Relaxed structures from a DFT study of Ir(cyclo[CH2CHCHCHCHCH])(EtCp) adsorbed on Ir(100)

They can include metastable forms and reference structures, such as a clean host or a free molecule. Learned potentials proposed many of the starting structures, and made any amorphous part.

A slab (C13H16Ir126), relaxed in rev-vdW-DF2 with the first 75 atoms held:
155
Lattice="13.643 0 0 0 13.643 0 0 0 25" pbc="T T F"
Ir 0 0 6
Ir 2.729 0 6
Ir 5.457 0 6
Ir 8.186 0 6
Ir 10.914 0 6
Ir 0 2.729 6
Ir 2.729 2.729 6
Ir 5.457 2.729 6
Ir 8.186 2.729 6
Ir 10.914 2.729 6
Ir 0 5.457 6
Ir 2.729 5.457 6
Ir 5.457 5.457 6
Ir 8.186 5.457 6
Ir 10.914 5.457 6
Ir 0 8.186 6
Ir 2.729 8.186 6
Ir 5.457 8.186 6
Ir 8.186 8.186 6
Ir 10.914 8.186 6
Ir 0 10.914 6
Ir 2.729 10.914 6
Ir 5.457 10.914 6
Ir 8.186 10.914 6
Ir 10.914 10.914 6
Ir 1.364 1.364 7.929
Ir 4.093 1.364 7.929
Ir 6.822 1.364 7.929
Ir 9.55 1.364 7.929
Ir 12.279 1.364 7.929
Ir 1.364 4.093 7.929
Ir 4.093 4.093 7.929
Ir 6.822 4.093 7.929
Ir 9.55 4.093 7.929
Ir 12.279 4.093 7.929
Ir 1.364 6.822 7.929
Ir 4.093 6.822 7.929
Ir 6.822 6.822 7.929
Ir 9.55 6.822 7.929
Ir 12.279 6.822 7.929
Ir 1.364 9.55 7.929
Ir 4.093 9.55 7.929
Ir 6.822 9.55 7.929
Ir 9.55 9.55 7.929
Ir 12.279 9.55 7.929
Ir 1.364 12.279 7.929
Ir 4.093 12.279 7.929
Ir 6.822 12.279 7.929
Ir 9.55 12.279 7.929
Ir 12.279 12.279 7.929
Ir 0 0 9.859
Ir 2.729 0 9.859
Ir 5.457 0 9.859
Ir 8.186 0 9.859
Ir 10.914 0 9.859
Ir 0 2.729 9.859
Ir 2.729 2.729 9.859
Ir 5.457 2.729 9.859
Ir 8.186 2.729 9.859
Ir 10.914 2.729 9.859
Ir 0 5.457 9.859
Ir 2.729 5.457 9.859
Ir 5.457 5.457 9.859
Ir 8.186 5.457 9.859
Ir 10.914 5.457 9.859
Ir 0 8.186 9.859
Ir 2.729 8.186 9.859
Ir 5.457 8.186 9.859
Ir 8.186 8.186 9.859
Ir 10.914 8.186 9.859
Ir 0 10.914 9.859
Ir 2.729 10.914 9.859
Ir 5.457 10.914 9.859
Ir 8.186 10.914 9.859
Ir 10.914 10.914 9.859
Ir 1.338 1.363 11.847
Ir 4.085 1.364 11.808
Ir 6.844 1.365 11.82
Ir 9.545 1.359 11.843
Ir 12.268 1.369 11.841
Ir 1.357 4.095 11.812
Ir 4.095 4.098 11.812
Ir 6.825 4.101 11.816
Ir 9.54 4.101 11.8
Ir 12.29 4.096 11.81
Ir 1.365 6.824 11.807
Ir 4.089 6.825 11.802
Ir 6.819 6.825 11.805
Ir 9.545 6.83 11.803
Ir 12.282 6.83 11.799
Ir 4.087 9.55 11.803
Ir 6.817 9.549 11.806
Ir 9.543 9.538 11.8
Ir 12.283 9.539 11.795
Ir 1.365 9.551 11.808
Ir 1.345 12.286 11.824
Ir 4.086 12.275 11.812
Ir 6.823 12.273 11.819
Ir 9.541 12.269 11.802
Ir 12.288 12.28 11.803
Ir 2.731 2.739 13.616
Ir 10.923 2.868 13.641
Ir 0.003 5.479 13.629
Ir 2.732 5.457 13.626
Ir 5.453 5.476 13.628
Ir 8.183 5.475 13.627
Ir 10.915 5.484 13.614
Ir 0.001 8.185 13.626
Ir 2.729 8.186 13.628
Ir 5.453 8.186 13.627
Ir 8.18 8.185 13.628
Ir 10.914 8.185 13.624
Ir 2.727 10.917 13.63
Ir 5.45 10.897 13.627
Ir 8.183 10.894 13.628
Ir 10.916 10.877 13.615
Ir 13.638 10.889 13.627
Ir 10.912 13.481 13.643
Ir 2.732 13.634 13.623
Ir 5.456 0.013 13.653
Ir 5.464 2.719 13.65
Ir 13.62 2.769 13.717
Ir 8.159 2.759 13.787
Ir 8.149 13.605 13.785
Ir 13.603 13.615 13.766
Ir 9.932 1.392 15.337
C 5.912 0.642 15.638
C 5.879 2.155 15.675
C 7.34 0.217 15.824
C 0.319 1.121 15.782
C 7.318 2.587 15.811
C 12.978 0.092 15.921
H 1.372 0.861 15.929
C 13.602 2.539 15.853
H 0.814 3.171 16.133
H 5.158 0.128 16.253
C 8.104 1.416 16.331
H 7.478 3.562 16.288
H 13.325 12.752 16.253
H 7.5 12.899 16.324
C 11.632 0.449 16.445
H 3.862 2.433 16.372
H 11.934 3.825 16.416
H 4.864 3.885 16.473
C 4.875 2.794 16.632
C 12.394 2.876 16.734
C 11.352 1.783 16.901
H 11.114 13.253 16.923
H 8.335 1.428 17.416
H 10.761 1.881 17.821
H 12.798 3.072 17.75
C 5.184 2.483 18.103
H 5.183 1.399 18.298
H 6.168 2.879 18.397
H 4.43 2.943 18.757

A slab (C13H16Ir126), relaxed in rev-vdW-DF2 with the first 75 atoms held:
155
Lattice="13.643 0 0 0 13.643 0 0 0 25" pbc="T T F"
Ir 0 0 6
Ir 2.729 0 6
Ir 5.457 0 6
Ir 8.186 0 6
Ir 10.914 0 6
Ir 0 2.729 6
Ir 2.729 2.729 6
Ir 5.457 2.729 6
Ir 8.186 2.729 6
Ir 10.914 2.729 6
Ir 0 5.457 6
Ir 2.729 5.457 6
Ir 5.457 5.457 6
Ir 8.186 5.457 6
Ir 10.914 5.457 6
Ir 0 8.186 6
Ir 2.729 8.186 6
Ir 5.457 8.186 6
Ir 8.186 8.186 6
Ir 10.914 8.186 6
Ir 0 10.914 6
Ir 2.729 10.914 6
Ir 5.457 10.914 6
Ir 8.186 10.914 6
Ir 10.914 10.914 6
Ir 1.364 1.364 7.929
Ir 4.093 1.364 7.929
Ir 6.822 1.364 7.929
Ir 9.55 1.364 7.929
Ir 12.279 1.364 7.929
Ir 1.364 4.093 7.929
Ir 4.093 4.093 7.929
Ir 6.822 4.093 7.929
Ir 9.55 4.093 7.929
Ir 12.279 4.093 7.929
Ir 1.364 6.822 7.929
Ir 4.093 6.822 7.929
Ir 6.822 6.822 7.929
Ir 9.55 6.822 7.929
Ir 12.279 6.822 7.929
Ir 1.364 9.55 7.929
Ir 4.093 9.55 7.929
Ir 6.822 9.55 7.929
Ir 9.55 9.55 7.929
Ir 12.279 9.55 7.929
Ir 1.364 12.279 7.929
Ir 4.093 12.279 7.929
Ir 6.822 12.279 7.929
Ir 9.55 12.279 7.929
Ir 12.279 12.279 7.929
Ir 0 0 9.859
Ir 2.729 0 9.859
Ir 5.457 0 9.859
Ir 8.186 0 9.859
Ir 10.914 0 9.859
Ir 0 2.729 9.859
Ir 2.729 2.729 9.859
Ir 5.457 2.729 9.859
Ir 8.186 2.729 9.859
Ir 10.914 2.729 9.859
Ir 0 5.457 9.859
Ir 2.729 5.457 9.859
Ir 5.457 5.457 9.859
Ir 8.186 5.457 9.859
Ir 10.914 5.457 9.859
Ir 0 8.186 9.859
Ir 2.729 8.186 9.859
Ir 5.457 8.186 9.859
Ir 8.186 8.186 9.859
Ir 10.914 8.186 9.859
Ir 0 10.914 9.859
Ir 2.729 10.914 9.859
Ir 5.457 10.914 9.859
Ir 8.186 10.914 9.859
Ir 10.914 10.914 9.859
Ir 1.365 1.367 11.807
Ir 4.089 1.369 11.801
Ir 6.818 1.367 11.805
Ir 9.545 1.373 11.803
Ir 12.282 1.373 11.799
Ir 1.365 4.094 11.809
Ir 4.087 4.093 11.803
Ir 6.817 4.092 11.806
Ir 9.544 4.08 11.8
Ir 12.283 4.082 11.796
Ir 1.346 6.829 11.824
Ir 4.086 6.818 11.812
Ir 6.822 6.816 11.819
Ir 9.541 6.811 11.801
Ir 12.289 6.822 11.801
Ir 1.34 9.549 11.849
Ir 4.084 9.55 11.808
Ir 9.548 9.544 11.841
Ir 6.845 9.552 11.822
Ir 12.269 9.556 11.843
Ir 1.358 12.281 11.814
Ir 4.093 12.285 11.809
Ir 6.825 12.285 11.816
Ir 9.538 12.284 11.801
Ir 12.29 12.281 11.81
Ir 0.002 0.023 13.629
Ir 2.731 0 13.627
Ir 5.449 0.019 13.625
Ir 8.185 0.02 13.627
Ir 10.915 0.027 13.614
Ir 0.001 2.729 13.627
Ir 2.729 2.729 13.628
Ir 5.453 2.729 13.627
Ir 8.18 2.728 13.628
Ir 10.914 2.728 13.624
Ir 5.45 5.441 13.627
Ir 8.184 5.437 13.628
Ir 10.916 5.419 13.615
Ir 13.639 5.432 13.627
Ir 2.728 5.46 13.629
Ir 10.915 8.018 13.641
Ir 2.733 8.177 13.624
Ir 2.734 10.926 13.617
Ir 5.467 10.909 13.65
Ir 10.921 11.057 13.642
Ir 5.458 8.2 13.655
Ir 13.62 10.957 13.718
Ir 8.151 8.151 13.778
Ir 13.603 8.158 13.765
Ir 8.159 10.944 13.801
Ir 9.945 9.572 15.333
C 5.936 8.829 15.639
C 5.938 10.332 15.648
C 7.36 8.395 15.82
C 0.326 9.327 15.781
C 12.993 8.29 15.921
H 1.381 9.074 15.92
C 13.6 10.741 15.857
C 7.35 10.788 15.891
H 0.807 11.379 16.135
H 7.044 12.906 16.112
H 5.152 10.82 16.245
H 13.349 7.311 16.256
H 7.516 7.427 16.309
H 5.176 8.333 16.262
C 8.127 9.58 16.349
C 11.645 8.639 16.446
H 11.924 12.017 16.416
C 12.388 11.071 16.736
C 7.557 12.088 16.653
H 8.63 12.344 16.654
H 11.134 7.796 16.924
C 11.354 9.971 16.901
H 8.376 9.554 17.428
H 10.763 10.064 17.822
H 12.791 11.27 17.752
H 5.954 11.827 18.128
C 7.034 12.034 18.096
H 7.204 12.999 18.595
H 7.545 11.256 18.685

A slab (C13H16Ir126), relaxed in rev-vdW-DF2 with the first 75 atoms held:
155
Lattice="13.643 0 0 0 13.643 0 0 0 25" pbc="T T F"
Ir 0 0 6
Ir 2.729 0 6
Ir 5.457 0 6
Ir 8.186 0 6
Ir 10.914 0 6
Ir 0 2.729 6
Ir 2.729 2.729 6
Ir 5.457 2.729 6
Ir 8.186 2.729 6
Ir 10.914 2.729 6
Ir 0 5.457 6
Ir 2.729 5.457 6
Ir 5.457 5.457 6
Ir 8.186 5.457 6
Ir 10.914 5.457 6
Ir 0 8.186 6
Ir 2.729 8.186 6
Ir 5.457 8.186 6
Ir 8.186 8.186 6
Ir 10.914 8.186 6
Ir 0 10.914 6
Ir 2.729 10.914 6
Ir 5.457 10.914 6
Ir 8.186 10.914 6
Ir 10.914 10.914 6
Ir 1.364 1.364 7.929
Ir 4.093 1.364 7.929
Ir 6.822 1.364 7.929
Ir 9.55 1.364 7.929
Ir 12.279 1.364 7.929
Ir 1.364 4.093 7.929
Ir 4.093 4.093 7.929
Ir 6.822 4.093 7.929
Ir 9.55 4.093 7.929
Ir 12.279 4.093 7.929
Ir 1.364 6.822 7.929
Ir 4.093 6.822 7.929
Ir 6.822 6.822 7.929
Ir 9.55 6.822 7.929
Ir 12.279 6.822 7.929
Ir 1.364 9.55 7.929
Ir 4.093 9.55 7.929
Ir 6.822 9.55 7.929
Ir 9.55 9.55 7.929
Ir 12.279 9.55 7.929
Ir 1.364 12.279 7.929
Ir 4.093 12.279 7.929
Ir 6.822 12.279 7.929
Ir 9.55 12.279 7.929
Ir 12.279 12.279 7.929
Ir 0 0 9.859
Ir 2.729 0 9.859
Ir 5.457 0 9.859
Ir 8.186 0 9.859
Ir 10.914 0 9.859
Ir 0 2.729 9.859
Ir 2.729 2.729 9.859
Ir 5.457 2.729 9.859
Ir 8.186 2.729 9.859
Ir 10.914 2.729 9.859
Ir 0 5.457 9.859
Ir 2.729 5.457 9.859
Ir 5.457 5.457 9.859
Ir 8.186 5.457 9.859
Ir 10.914 5.457 9.859
Ir 0 8.186 9.859
Ir 2.729 8.186 9.859
Ir 5.457 8.186 9.859
Ir 8.186 8.186 9.859
Ir 10.914 8.186 9.859
Ir 0 10.914 9.859
Ir 2.729 10.914 9.859
Ir 5.457 10.914 9.859
Ir 8.186 10.914 9.859
Ir 10.914 10.914 9.859
Ir 1.356 1.367 11.81
Ir 4.09 1.379 11.806
Ir 6.822 1.366 11.815
Ir 9.551 1.365 11.8
Ir 12.276 1.368 11.804
Ir 1.359 4.098 11.797
Ir 4.1 4.107 11.813
Ir 6.824 4.094 11.809
Ir 9.558 4.089 11.796
Ir 12.278 4.091 11.807
Ir 1.344 6.815 11.782
Ir 4.092 6.845 11.832
Ir 6.826 6.819 11.812
Ir 9.562 6.818 11.794
Ir 12.274 6.821 11.803
Ir 1.37 9.561 11.816
Ir 6.808 9.556 11.839
Ir 9.557 9.555 11.802
Ir 12.281 9.556 11.81
Ir 1.36 12.277 11.819
Ir 4.095 12.258 11.827
Ir 6.823 12.275 11.826
Ir 9.551 12.282 11.803
Ir 12.28 12.278 11.808
Ir 4.101 9.562 11.863
Ir 2.734 0.016 13.637
Ir 8.206 0.007 13.629
Ir 10.914 0.002 13.626
Ir 13.623 0.006 13.627
Ir 2.716 2.75 13.613
Ir 5.46 2.749 13.627
Ir 8.193 2.727 13.623
Ir 10.914 2.728 13.626
Ir 13.641 2.73 13.627
Ir 8.212 5.439 13.614
Ir 2.697 5.461 13.621
Ir 10.914 5.455 13.623
Ir 13.633 5.457 13.626
Ir 2.65 8.166 13.646
Ir 8.239 8.193 13.606
Ir 10.925 8.186 13.624
Ir 13.64 8.181 13.618
Ir 8.202 10.925 13.633
Ir 10.912 10.917 13.629
Ir 13.632 10.918 13.631
Ir 5.446 0.02 13.659
Ir 5.455 5.471 13.69
Ir 5.577 8.12 13.734
Ir 2.706 10.94 13.808
Ir 5.474 10.975 13.812
Ir 4.018 9.303 15.481
H 3.198 5.777 15.632
C 3.339 13.345 15.635
H 7.238 7.237 15.735
C 6.145 7.395 15.726
C 4.855 13.365 15.685
H 5.466 2.608 15.844
C 5.395 6.1 15.763
C 2.897 11.922 15.812
C 5.266 11.915 15.79
H 2.812 0.459 16.234
H 5.982 5.295 16.234
C 3.986 6.191 16.341
H 1.924 11.774 16.291
H 6.237 11.754 16.276
C 4.078 11.177 16.357
H 6.615 0.534 16.616
C 5.737 8.509 16.614
C 5.521 0.614 16.733
C 5.117 2.08 16.767
H 4.029 2.227 16.83
C 3.549 7.564 16.789
H 6.509 9.235 16.884
H 3.899 5.504 17.207
H 2.528 7.609 17.18
C 4.526 8.444 17.362
H 4.094 11.076 17.46
H 5.592 2.596 17.615
H 5.28 0.162 17.718
H 4.338 9.067 18.238
